According to r2SCAN meta-GGA, SrCa3S4 (Cmmm) has an orientationally averaged effective hole mass (harmonic average) of 0.533 m0.
According to SOGGA11, PdK2O3 (C2/m) (remark: doubtful) has an orientationally averaged effective hole mass (harmonic average) of 2.141 m0.
According to DFT-LDA, Si2SeO3 (C2) has an orientationally averaged effective hole mass (harmonic average) of 2.311 m0.
According to DFT (PBEsol), GaAlTe2 (Pnma) has an orientationally averaged effective hole mass (harmonic average) of 0.945 m0, a Hill shear modulus of 19.82 GPa, a VRH Young's modulus of 49.34 GPa, a ν_VRH of 0.244 and a polycrystalline P-wave velocity of 3.366 km s⁻¹.
According to AK13, TiHf3Ba4O12 (Amm2) (remark: doubtful) has an orientationally averaged effective hole mass (harmonic average) of 1.559 m0.
At the rVV10 level, GaAlIn2O6 (Cm) (remark: doubtful) shows an orientationally averaged effective hole mass (harmonic average) of 1.653 m0.
According to LAK, lithium zinc phosphide (P6_3mc) has an orientationally averaged effective hole mass (harmonic average) of 0.296 m0.
According to r2SCAN meta-GGA, Y3LaCa3O9 (R3) (remark: doubtful) has an orientationally averaged effective hole mass (harmonic average) of 2.300 m0.
According to r2SCAN meta-GGA, Zr3As2O3 (Cmcm) has an orientationally averaged effective hole mass (harmonic average) of 0.760 m0.
At the r2SCAN meta-GGA level, Cd2MgC3N6 (C2/m) shows an orientationally averaged effective hole mass (harmonic average) of 0.898 m0, a maximum zone-centre phonon frequency ω_max of the modelled cell of 2104 cm⁻¹ and a formation energy referenced to the R-3m phases of MgCN2 and CdCN2 of 4.051 meV atom⁻¹.
At the mTASK level, Al2GaB2P5 (R3m) shows an orientationally averaged effective hole mass (harmonic average) of 0.366 m0.
At the r2SCAN meta-GGA level, ZnBa2AsP (Ima2) shows an orientationally averaged effective hole mass (harmonic average) of 0.493 m0, a maximum zone-centre phonon frequency ω_max of the modelled cell of 242.8 cm⁻¹ and a formation energy referenced to the Ibam phases of Ba2ZnAs2 and Ba2ZnP2 of 2.883 meV atom⁻¹.
At the optB88-vdW level, PtGeS (P2_13) shows an orientationally averaged effective hole mass (harmonic average) of 0.356 m0 and a maximum zone-centre phonon frequency ω_max of the modelled cell of 329.4 cm⁻¹.
At the r2SCAN meta-GGA level, Cd2CaNa2Te4 (C2/m) shows an orientationally averaged effective hole mass (harmonic average) of 0.492 m0.
At the HSE12s level, Tl2LaAcS4 (P2/m) shows an orientationally averaged effective hole mass (harmonic average) of 0.375 m0, a Hill shear modulus of 21.63 GPa, a VRH Young's modulus of 55.26 GPa, a maximum zone-centre phonon frequency ω_max of the modelled cell of 253.8 cm⁻¹, a ν_VRH of 0.277 and a polycrystalline P-wave velocity of 3.377 km s⁻¹.
According to MS1, SiGe3N4O2 (P1) (remark: doubtful) has an orientationally averaged effective hole mass (harmonic average) of 2.091 m0.
According to r2SCAN meta-GGA, Mg2SnK2Te4 (C2/m) has an orientationally averaged effective hole mass (harmonic average) of 0.573 m0.
At the LDA (VWN) level, AgCaSeBr (R-3m) shows an orientationally averaged effective hole mass (harmonic average) of 0.646 m0.
According to MVS, TlGaCu2S4 (I-42m) has an orientationally averaged effective hole mass (harmonic average) of 0.300 m0.
According to r²SCAN-L, AlBiCaO4 (C2/m) (remark: doubtful) has an orientationally averaged effective hole mass (harmonic average) of 3.983 m0.
According to DFT (PBEsol), BeHg2CdS4 (Cm) has an orientationally averaged effective hole mass (harmonic average) of 0.232 m0.
According to TASK, Mo4Se5STe2 (P1) has an orientationally averaged effective hole mass (harmonic average) of 0.973 m0.
At the HSE06 hybrid DFT level, Pb4CdSSe4 (I-4m2) (remark: doubtful) shows an orientationally averaged effective hole mass (harmonic average) of 0.666 m0.
According to HSE06 hybrid DFT, BaRbBO3 (C2/m) (remark: doubtful) has an orientationally averaged effective hole mass (harmonic average) of 3.875 m0.